DFT results

## orthorhombic sodium tetrachlorozincate [Cmmm, no. 65]
r2SCAN meta-GGA results
enthalpy of formation: -1.77 eV per atom